## BaSr₂As₂(0001) surface (P3̄m1)
DFT-r2SCAN results
remark: on (0001), N next to Sr, H to As and Sr
r2SCAN E_act for surface dissociation of NH₃ (gas-phase initial state): 0.13 eV
kinetic barrier to dissociation of surface-bound NH₃ with the r2SCAN meta-GGA: 0.75 eV
r2SCAN saddle-point energy for NH₃ dissociation: 0.13 eV

## ZrO2 (Pbca)
DFT-r2SCAN results
B0: 181 GPa
experimental value: bulk modulus 290 GPa (OI)

## Be3ScN3 (P63/mmc)
r2SCANh results
computed band-gap energy: 2.38 eV

## Mg₃Al₆Si₂C₈ (P2₁/c)
DFT-r2SCAN results
formation enthalpy: -0.19 eV per atom

## zircon-type BiVO₄
DFT-r2SCAN results
electron self-trapping energy: 0.46 eV
energy of the self-trapped electron level below the conduction band edge: 1.04 eV
energy level below the CBM of an electron self-trapped on V: 1.04 eV

## PtTi₁₄As₇Te₁₄ (R3̄)
DFT-r2SCAN results
magnetic moment per atom: 0.00 Bohr magnetons per atom

## Ba₂O (P3̄m1)
r2SCAN+rVV10 results
crystal density: 5.02 g cm⁻³
decomposition energy (negative if stable): 144 meV/atom
atomisation energy per atom: 4.18 eV per atom
DOS at the Fermi level: 0.88 per eV per atom

## Y18HfMo5O36 (P-3)
r2SCAN+U results
remark: the magnetic order is undecided
site magnetic moment (max.): 1.82 μ_B
magnetic polarization J: 0.03 T
FM stabilisation energy against the most favourable competing order: -1 meV per magnetic atom

## Y₃TaPd₁₂ (P4/mmm)
DFT-r2SCAN results
magnetic moment per atom: 0.00 Bohr magnetons per atom

## Mn₂IrAu (P4/mmm)
DFT-r2SCAN results
formation enthalpy: -0.42 eV per atom

## BaAc2Al2TiO9 (P3m1)
DFT-r2SCAN results
computed band-gap energy: 3.40 eV

## Ca₇BiCu₁₆O₃₂ (P4̄)
r2SCAN+U results
shear elastic modulus: 57 GPa
Young's modulus of elasticity: 150 GPa

## TaFe₃ (P6₃/mmc)
DFT-r2SCAN results
site magnetic moment (max.): 2.30 μ_B
magnetic polarization J: 1.28 T
Fermi-level spin polarization magnitude: 59 %

## BaAcSiO₃N (Pnma)
SCAN results
magnetic moment per atom: 0.00 Bohr magnetons per atom

## Ca₅O(PO₄)₃ (P6₃/m)
DFT-r2SCAN results
shear elastic modulus: 43 GPa
Young's modulus of elasticity: 111 GPa

## Ca₉Lu₂O₁₂(111) surface (C2/m)
DFT-r2SCAN results
remark: may be polar
surface energy σ: 1.22 J/m^2

## Zr₄Ta₄N₁₁ (P1̄)
DFT-r2SCAN results
formation enthalpy: -1.43 eV per atom

## Ni₂As (Cmc2₁)
DFT-r2SCAN results
shear elastic modulus: 57 GPa
Young's modulus of elasticity: 154 GPa

## V₄CoNi₃Cu₄ (P2/m)
DFT-r2SCAN results
formation enthalpy: -0.07 eV per atom

## Y₃Bi₅O₁₂ (I2₁3)
r2SCAN+U results
B0: 67 GPa

## GeSe2 (P42/nmc)
the study of doping limits (r2SCAN+rVV10, against HSE06's band edges) results
CBM energy minus n-type Fermi-level pinning energy: -0.27 eV

## BiGa₂AsO₆ (R3), substitutional Sn on the Ga site
the study of a defect in HSE06 (in r2SCAN+rVV10's lattice) results
impurity donor depth below the bottom of the conduction band with the HSE06 hybrid functional: 1.08 eV
EA − E_VBM of the defect (HSE06): 3.45 eV
HSE06 ionization energy of the deepest defect level, measured from the nearer band edge: 1.08 eV

## Na₂BiNbO₆ (R3), neutral O vacancy, O-rich
DFT-r2SCAN results
formation energy E_f: 1.13 eV

## Ba₄As₂Se (Pnma), neutral Se vacancy
DFT-r2SCAN results
vacancy-induced change in total magnetic moment: 0.00 μ_B

## huebnerite MnWO₄(010) surface, slab: large
the study of adsorption in HSE06+D4 (starting from r2SCAN's structures) results
OH adsorption energy (HSE06+D4): 0.94 eV

## KH₁₁C₆O₂(001) surface (P1̄)
HSE06, as a correction to r2SCAN+rVV10 results
HSE06 ionization potential: 6.48 eV
HSE06 electron affinity of the most stable surface: -0.05 eV

## PbBiInSn₆Te₉ (P3)
DFT-r2SCAN results
formation enthalpy: -0.29 eV per atom

## La₄Ir₂Se (R3̄m)
optB86b-vdW results
computed band-gap energy: 0.00 eV

## ThMnNi₄ (Cmmm)
DFT-r2SCAN results
formation enthalpy: -0.37 eV per atom

## MoO3 (Fdd2)
DFT-r2SCAN results
B0: 24 GPa

## Na₂CdGeO₄ (I4̄2m)
DFT-HSE06 results
computed band-gap energy: 3.55 eV

## MoNi20Zn2B6 (Imm2), (011) surface
RPBE results
Ead of H using RPBE: -0.52 eV
ΔE_OH* (RPBE): -0.35 eV
RPBE-calculated ΔE_ads(H) − ΔE_ads(OH): -0.17 eV